cubic scandium trialuminide (space group Pm$\bar{3}$m), point defect $\mathrm{Cr_{Sc}}$
functional: PBEsol
remark: not checked against measurements
defect formation energy relative to the lowest-energy Cr site at the Al-rich limit where a native defect becomes spontaneous: 0.00 eV
defect formation energy relative to the lowest-energy Cr site at the Sc-rich limit where a native defect becomes spontaneous: 1.85 eV
ΔE$_{f}$ relative to the most stable Cr site (midpoint chemical potentials): 0.16 eV